Computed values

1. amorphous In-Ga-Zn-O (In:Ga:Zn = 1:2:1), O atom (bonded to 1 In, 1 Ga and 1 Zn at 1.84 to 2.08 Å), undefected host, quenched structure no. 7: HSE06 on r²SCAN geometries (remark: such values missed their lab check; a learned potential made the glass) ¹⁷O quadrupole coupling constant (C_Q) 3.95 MHz
2. amorphous In-Ga oxide (In:Ga = 1:1), O atom (bonded to 3 In; 3.33 Å from the defect) at an O vacancy (charge 0; the missing O was bonded to 3 In and 1 Ga; nearest metals In at 1.7 Å, Ga at 1.8 Å, In at 2.2 Å, In at 2.6 Å and Ga at 3.0 Å): LAK on r²SCAN geometries (remark: such values missed their lab check; a learned potential made the glass) ¹⁷O quadrupole coupling constant (C_Q) 4.73 MHz
3. amorphous In-Ga-Zn-O (In:Ga:Zn = 1:3:6), O atom (bonded to 1 In and 3 Zn; 3.43 Å from the defect) at two interstitial H from a split H2 (charge 0; as one H on metal and a hydroxyl; the metals nearest to either H are Zn at 1.7 Å, Zn at 1.8 Å, Ga at 2.3 Å, Zn at 2.5 Å and In at 2.7 Å): HSE06 on r²SCAN geometries (remark: such values missed their lab check; a learned potential made the glass; the sign means little, as η is near 1) ¹⁷O quadrupole coupling constant (C_Q) -1.79 MHz
4. amorphous indium-gallium oxide (3:1 In:Ga), O atom (bonded to 3 In and 1 Ga; 2.67 Å from the defect) at an O vacancy holding one H (charge +1; as H on metal; the missing O was bonded to 3 In and 1 Ga; nearest metals In at 2.1 Å, In at 2.1 Å, Ga at 2.4 Å, In at 2.6 Å and In at 3.6 Å): r2SCAN (remark: such values missed their lab check; a learned potential made the glass) ¹⁷O quadrupole coupling constant (C_Q) 4.58 MHz, EFG asymmetry parameter η 0.17
5. amorphous InGaZnO4 of low density (5.53 g/cm³), O atom (bonded to 1 Ga and 2 Zn; 3.67 Å from the defect) at an O vacancy with one H 2.6 Å away (charge -1; as H on metal; the missing O was bonded to 2 In and 1 Zn; the metals nearest to the vacant site are In at 1.5 Å, In at 1.9 Å, Zn at 3.3 Å, Zn at 3.4 Å and Zn at 3.5 Å): HSE06 on r²SCAN geometries (remark: such values missed their lab check; a learned potential made the glass; the structure isn't a minimum in HSE06; metals trap two of the electrons, and in HSE06 such forms are almost never as stable as charge +1) ¹⁷O quadrupole coupling constant (C_Q) -4.80 MHz
6. amorphous indium-gallium oxide (1:5 In:Ga), O atom (bonded to 3 Ga; 3.08 Å from the defect) at an O vacancy holding one H (charge -1; as H on metal; the missing O was bonded to 4 Ga; nearest metals Ga at 1.4 Å, Ga at 1.8 Å, Ga at 2.3 Å, Ga at 2.5 Å and Ga at 3.3 Å): HSE06 on r²SCAN geometries (remark: such values missed their lab check; a learned potential made the glass; it may ionize in a larger cell; metals trap two of the electrons, and in HSE06 such forms are almost never as stable as charge +1) ¹⁷O quadrupole coupling constant (C_Q) 5.39 MHz
7. amorphous gallium-zinc oxide (1:1 Ga:Zn), O atom (bonded to 2 Ga and 1 Zn at 1.85 to 1.98 Å), undefected host, quenched structure no. 8: r2SCAN (remark: such values missed their lab check; a learned potential made the glass) ¹⁷O quadrupole coupling constant (C_Q) 3.84 MHz, EFG asymmetry parameter η 0.76
8. amorphous In-Ga-Zn oxide (In:Ga:Zn = 5:1:6), O atom (bonded to 1 Ga and 3 Zn; 3.06 Å from the defect) at an O vacancy with one H 2.7 Å away (charge -1; as H on metal; the missing O was bonded to 1 In, 1 Ga and 1 Zn; the metals nearest to the vacant site are Ga at 1.6 Å, Zn at 1.7 Å, In at 2.3 Å, Zn at 3.2 Å and Zn at 3.7 Å): HSE06 on r²SCAN geometries (remark: such values missed their lab check; a learned potential made the glass; it may ionize in a larger cell; metals trap two of the electrons, and in HSE06 such forms are almost never as stable as charge +1) ¹⁷O quadrupole coupling constant (C_Q) -1.79 MHz
9. amorphous In-Ga-Zn-O (In:Ga:Zn = 3:1:1), O atom (of a hydroxyl; neighbours Ga at 1.93 Å (which has 3 O), In at 2.27 Å (6 O), Zn at 2.28 Å (5 O); H at 1.004 Å; 1.0 Å from the defect) at interstitial H (charge -1; as a hydroxyl; nearest metals Zn at 2.5 Å, In at 2.6 Å, In at 2.6 Å, Ga at 2.6 Å and In at 2.9 Å): LAK on r²SCAN geometries (remark: such values missed their lab check; a learned potential made the glass; metals trap two of the electrons, and in HSE06 such forms are almost never as stable as charge +1; includes a lasting rearrangement of the glass) ¹⁷O quadrupole coupling constant (C_Q) -4.33 MHz, EFG asymmetry parameter η 0.53
10. amorphous indium-zinc oxide (1:2 In:Zn), O atom (bonded to 1 In and 3 Zn; 3.15 Å from the defect) at an O vacancy (charge 0; the missing O was bonded to 5 Zn; nearest metals Zn at 1.7 Å, Zn at 1.8 Å, Zn at 2.0 Å, Zn at 2.1 Å and Zn at 2.5 Å): r2SCAN (remark: such values missed their lab check; a learned potential made the glass; it may ionize in a larger cell) ¹⁷O quadrupole coupling constant (C_Q) 2.67 MHz, EFG asymmetry parameter η 0.82
11. Ga2O3 (amorphous), O atom (bonded to 3 Ga; 3.82 Å from the defect) at interstitial H (charge +1; as a hydroxyl; nearest metals Ga at 2.4 Å, Ga at 2.5 Å, Ga at 3.0 Å, Ga at 3.1 Å and Ga at 3.2 Å): r2SCAN (remark: such values missed their lab check; a learned potential made the glass) ¹⁷O quadrupole coupling constant (C_Q) 6.38 MHz, EFG asymmetry parameter η 0.56
12. amorphous indium-zinc oxide (1:1 In:Zn), O atom (bonded to 1 In and 3 Zn at 1.98 to 2.24 Å), undefected host, quenched structure no. 7: HSE06 on r²SCAN geometries (remark: such values missed their lab check; a learned potential made the glass; the sign means little, as η is near 1) ¹⁷O quadrupole coupling constant (C_Q) 2.65 MHz
13. amorphous gallium-zinc oxide (1:5 Ga:Zn), O atom (bonded to 1 Ga and 3 Zn at 1.90 to 2.05 Å), undefected host, quenched structure no. 5: HSE06 on r²SCAN geometries (remark: such values missed their lab check; a learned potential made the glass) ¹⁷O quadrupole coupling constant (C_Q) -1.71 MHz
14. amorphous In-Ga-Zn-O (In:Ga:Zn = 10:1:1), O atom (bonded to 3 In; 3.70 Å from the defect) at an O vacancy holding one H (charge +1; as H on metal; the missing O was bonded to 4 In; nearest metals In at 2.0 Å, In at 2.5 Å, In at 2.6 Å, In at 3.4 Å and In at 4.2 Å): HSE06 on r²SCAN geometries (remark: such values missed their lab check; a learned potential made the glass) ¹⁷O quadrupole coupling constant (C_Q) 3.54 MHz
15. amorphous In-Ga-Zn-O (In:Ga:Zn = 3:2:1), O atom (bonded to 2 In and 2 Ga; 3.25 Å from the defect) at an O vacancy holding one H (charge -1; as H on metal; the missing O was bonded to 1 In, 1 Ga and 1 Zn; nearest metals In at 1.9 Å, Ga at 2.0 Å, Zn at 2.4 Å, In at 2.5 Å and Ga at 3.0 Å): r2SCAN (remark: such values missed their lab check; a learned potential made the glass; it may ionize in a larger cell; metals trap two of the electrons, and in HSE06 such forms are almost never as stable as charge +1; includes a lasting rearrangement of the glass; the sign means little, as η is near 1) ¹⁷O quadrupole coupling constant (C_Q) -2.29 MHz, EFG asymmetry parameter η 0.91
16. amorphous gallium-zinc oxide (2:1 Ga:Zn), O atom (bonded to 1 Ga and 2 Zn; 2.53 Å from the defect) at an O vacancy with one H 2.5 Å away (charge -1; as H on metal; the missing O was bonded to 2 Ga and 2 Zn; the metals nearest to the vacant site are Zn at 1.6 Å, Ga at 2.1 Å, Ga at 2.2 Å, Zn at 2.4 Å and Ga at 3.6 Å): HSE06 on r²SCAN geometries (remark: such values missed their lab check; a learned potential made the glass; metals trap two of the electrons) ¹⁷O quadrupole coupling constant (C_Q) 5.39 MHz
17. amorphous indium-zinc oxide (2:1 In:Zn), O atom (bonded to 2 In and 2 Zn; 2.84 Å from the defect) at an O vacancy (charge +2; the missing O was bonded to 4 In and 1 Zn; nearest metals In at 2.3 Å, In at 2.3 Å, Zn at 2.4 Å, In at 2.4 Å and In at 2.5 Å): r2SCAN (remark: such values missed their lab check; a learned potential made the glass) ¹⁷O quadrupole coupling constant (C_Q) 1.85 MHz, EFG asymmetry parameter η 0.65
18. amorphous indium-gallium oxide (1:2 In:Ga), O atom (bonded to 1 In and 2 Ga at 1.84 to 2.12 Å), undefected host, quenched structure no. 5: r2SCAN (remark: such values missed their lab check; a learned potential made the glass) ¹⁷O quadrupole coupling constant (C_Q) 5.00 MHz, EFG asymmetry parameter η 0.47
19. amorphous In-Ga-Zn-O (In:Ga:Zn = 1:1:2), O atom (bonded to 1 Ga and 2 Zn; 1.60 Å from the defect) at interstitial H (charge +1; as a hydroxyl; nearest metals Ga at 2.5 Å, In at 2.7 Å, Zn at 2.7 Å, Zn at 2.7 Å and Zn at 2.9 Å): HSE06 on r²SCAN geometries (remark: such values missed their lab check; a learned potential made the glass) ¹⁷O quadrupole coupling constant (C_Q) -2.70 MHz
20. In2O3 (amorphous), O atom (bonded to 4 In at 2.09 to 2.27 Å), undefected host, quenched structure no. 5: r2SCAN (remark: such values missed their lab check; a learned potential made the glass) ¹⁷O quadrupole coupling constant (C_Q) 2.98 MHz, EFG asymmetry parameter η 0.74
21. amorphous indium-zinc oxide (1:3 In:Zn), O atom (bonded to 1 In and 3 Zn; 2.95 Å from the defect) at two interstitial H from a split H2 (charge 0; as one H on metal and a hydroxyl; the metals nearest to either H are Zn at 1.6 Å, Zn at 1.7 Å, Zn at 2.5 Å, Zn at 2.5 Å and In at 2.7 Å): HSE06 on r²SCAN geometries (remark: such values missed their lab check; a learned potential made the glass; includes a lasting rearrangement of the glass) ¹⁷O quadrupole coupling constant (C_Q) 2.92 MHz
22. amorphous indium-zinc oxide (1:5 In:Zn), O atom (bonded to 1 In and 3 Zn at 1.95 to 2.13 Å), undefected host, quenched structure no. 5: r2SCAN (remark: such values missed their lab check; a learned potential made the glass) ¹⁷O quadrupole coupling constant (C_Q) -2.48 MHz, EFG asymmetry parameter η 0.78
23. amorphous In-Ga-Zn-O (In:Ga:Zn = 4:1:1), O atom (neighbours In at 2.04 Å (which has 4 O), In at 2.07 Å (5 O), In at 2.15 Å (5 O); 2.82 Å from the defect) at interstitial H (charge -1; as H on metal; nearest metals Zn at 1.7 Å, In at 1.8 Å, Ga at 2.8 Å, In at 3.3 Å and In at 3.4 Å): HSE06 on r²SCAN geometries (remark: such values missed their lab check; a learned potential made the glass; usually not the lowest form at this charge) ¹⁷O quadrupole coupling constant (C_Q) 5.50 MHz, EFG asymmetry parameter η 0.42
24. amorphous In-Ga-Zn oxide (In:Ga:Zn = 2:1:3), O atom (bonded to 1 In and 2 Zn; 2.86 Å from the defect) at interstitial H (charge +1; as a hydroxyl; nearest metals Zn at 2.4 Å, In at 2.7 Å, In at 2.7 Å, Zn at 2.9 Å and Zn at 3.0 Å): r2SCAN (remark: such values missed their lab check; a learned potential made the glass) ¹⁷O quadrupole coupling constant (C_Q) 5.05 MHz, EFG asymmetry parameter η 0.45